Computed values

PBEsol on HSE06 geometries run on monoclinic HfO2, (Sn_Hf + O_i) complex, charge -1, spin 1/2, about C1 symmetry, nucleus: Hf with 7 O at 2.04 to 2.25 Å, 3.19 Å from the atom with the most spin (remark: this charge is never the stable one) finished: Voronoi spin population of the atom = -0.003 electrons
PBEsol on HSE06 geometries run on w-AlN, Mo_Al, charge 0, spin 1/2, about Cs symmetry, nucleus: Al with 4 N at 1.87 to 1.91 Å, 3.3 Å from the atom with the most spin, mean of 2 alike (remark: the ground state is unsure) finished: Voronoi spin population of the atom = 0.004 electrons
DD-PBE0 on HSE06 geometries run on anatase TiO2 in I4_1/amd, no. 141, Ni_Ti, charge -1, spin 1/2, about D2d symmetry, nucleus: Ti with 6 O at 1.85 to 1.99 Å, 3.75 Å from the atom with the most spin, mean of 4 alike finished: Voronoi spin population of the atom = 0.013 electrons
r²SCAN on HSE06 geometries run on 4H-SiC, Be_C, 4H polytype, charge +3, spin 1/2, on the quasi-cubic site of C, about C1 symmetry, nucleus: Si with 3 C at 1.84 to 1.93 Å and 1 Be at 2.37 Å, 3.15 Å from the atom with the most spin finished: Voronoi spin population of the atom = 0.095 electrons